DFT results

Ir6 Ti1 Zr5 (space group C2/m, no. 12) by DFT-r2SCAN => unscreened plasma frequency 3.52 eV, rms electron group velocity at E_F 5.14 ×10⁵ m/s, ρλ 21.3 ×10⁻¹⁶ Ω m², ω_p,min 2.39 eV, ħω_p (max) 4.03 eV, product of resistivity and electron mean free path along the most favourable axis 16.1 ×10⁻¹⁶ Ω m²
S3 Sr2 Y1 (space group P-3m1, no. 164) by DFT-r2SCAN => unscreened plasma frequency 3.23 eV, rms electron group velocity at E_F 6.50 ×10⁵ m/s, ρλ 31.2 ×10⁻¹⁶ Ω m², ω_p,min 1.53 eV, ħω_p (max) 3.81 eV, product of resistivity and electron mean free path along the most favourable axis 22.5 ×10⁻¹⁶ Ω m²
Al1 Sc5 (space group Cmmm, no. 65) by DFT-r2SCAN => unscreened plasma frequency 1.37 eV, rms electron group velocity at E_F 1.84 ×10⁵ m/s, ρλ 53.0 ×10⁻¹⁶ Ω m², ω_p,min 1.25 eV, ħω_p (max) 1.43 eV, product of resistivity and electron mean free path along the most favourable axis 50.9 ×10⁻¹⁶ Ω m²
Mo2Rh6Pt (space group Fmmm) by DFT-r2SCAN => unscreened plasma frequency 4.82 eV, rms electron group velocity at E_F 3.58 ×10⁵ m/s, ρλ 8.70 ×10⁻¹⁶ Ω m², ω_p,min 3.86 eV, ħω_p (max) 5.62 eV, product of resistivity and electron mean free path along the most favourable axis 6.54 ×10⁻¹⁶ Ω m²
ordered K0.5Li0.5RuO4 (space group C2/m, no. 12) by DFT-r2SCAN => unscreened plasma frequency 0.81 eV, rms electron group velocity at E_F 0.80 ×10⁵ m/s, ρλ 64.5 ×10⁻¹⁶ Ω m², ω_p,min 0.50 eV, ħω_p (max) 0.99 eV, product of resistivity and electron mean free path along the most favourable axis 41.3 ×10⁻¹⁶ Ω m²
ordered Mg2PtIn0.5Ga0.5 (space group P-6m2, no. 187) by DFT-r2SCAN => unscreened plasma frequency 5.41 eV, rms electron group velocity at E_F 8.40 ×10⁵ m/s, ρλ 15.0 ×10⁻¹⁶ Ω m², ω_p,min 3.57 eV, ħω_p (max) 6.12 eV, product of resistivity and electron mean free path along the most favourable axis 12.4 ×10⁻¹⁶ Ω m²
Bi3 La2 Sn3 (space group Pmmm, no. 47) by r²SCAN+rVV10 => unscreened plasma frequency 6.34 eV, rms electron group velocity at E_F 8.10 ×10⁵ m/s, ρλ 10.7 ×10⁻¹⁶ Ω m², ω_p,min 5.69 eV, ħω_p (max) 6.88 eV, product of resistivity and electron mean free path along the most favourable axis 9.37 ×10⁻¹⁶ Ω m²
Ca1 Ga6 La2 (space group P6/mmm, no. 191) by DFT-r2SCAN => unscreened plasma frequency 3.15 eV, rms electron group velocity at E_F 4.47 ×10⁵ m/s, ρλ 24.0 ×10⁻¹⁶ Ω m², ω_p,min 3.13 eV, ħω_p (max) 3.16 eV, product of resistivity and electron mean free path along the most favourable axis 19.8 ×10⁻¹⁶ Ω m²
Rh2 Sn1 Zn1 (space group Fm-3m, no. 225) by DFT-r2SCAN => unscreened plasma frequency 5.10 eV, rms electron group velocity at E_F 5.28 ×10⁵ m/s, ρλ 13.7 ×10⁻¹⁶ Ω m²
Bi1 Ca2 In5 (space group Pbam, no. 55) by DFT-r2SCAN => unscreened plasma frequency 5.27 eV, rms electron group velocity at E_F 7.96 ×10⁵ m/s, ρλ 15.2 ×10⁻¹⁶ Ω m², ω_p,min 5.23 eV, ħω_p (max) 5.35 eV, product of resistivity and electron mean free path along the most favourable axis 14.7 ×10⁻¹⁶ Ω m²
Cu1 Pd5 Pt6 (space group Immm, no. 71) by DFT-r2SCAN => unscreened plasma frequency 4.89 eV, rms electron group velocity at E_F 3.04 ×10⁵ m/s, ρλ 7.35 ×10⁻¹⁶ Ω m², ω_p,min 4.56 eV, ħω_p (max) 5.27 eV, product of resistivity and electron mean free path along the most favourable axis 6.40 ×10⁻¹⁶ Ω m²
Mg1 Y1 Zn11 (space group C2/m, no. 12) by DFT-r2SCAN => unscreened plasma frequency 5.43 eV, rms electron group velocity at E_F 9.72 ×10⁵ m/s, ρλ 17.1 ×10⁻¹⁶ Ω m², ω_p,min 4.70 eV, ħω_p (max) 6.56 eV, product of resistivity and electron mean free path along the most favourable axis 12.3 ×10⁻¹⁶ Ω m²
Co1 Cr1 Se3 (space group Cmc2_1, no. 36) by DFT-r2SCAN => unscreened plasma frequency 2.09 eV, rms electron group velocity at E_F 2.84 ×10⁵ m/s, ρλ 34.4 ×10⁻¹⁶ Ω m², ω_p,min 1.57 eV, ħω_p (max) 2.48 eV, product of resistivity and electron mean free path along the most favourable axis 24.4 ×10⁻¹⁶ Ω m²
La3Cu4Zn2 (space group C2/m) by DFT-r2SCAN => unscreened plasma frequency 4.33 eV, rms electron group velocity at E_F 4.83 ×10⁵ m/s, ρλ 13.9 ×10⁻¹⁶ Ω m², ω_p,min 3.68 eV, ħω_p (max) 4.71 eV, product of resistivity and electron mean free path along the most favourable axis 12.0 ×10⁻¹⁶ Ω m²
La1 Ni2 Rh3 (space group P6/mmm, no. 191) by DFT-r2SCAN => unscreened plasma frequency 4.67 eV, rms electron group velocity at E_F 3.79 ×10⁵ m/s, ρλ 9.24 ×10⁻¹⁶ Ω m², ω_p,min 4.33 eV, ħω_p (max) 4.84 eV, product of resistivity and electron mean free path along the most favourable axis 9.06 ×10⁻¹⁶ Ω m²
Ag1 Au3 Ca2 Ge4 (space group P-4m2, no. 115) by DFT-r2SCAN => unscreened plasma frequency 5.08 eV, rms electron group velocity at E_F 7.97 ×10⁵ m/s, ρλ 15.7 ×10⁻¹⁶ Ω m², ω_p,min 4.77 eV, ħω_p (max) 5.22 eV, product of resistivity and electron mean free path along the most favourable axis 14.4 ×10⁻¹⁶ Ω m²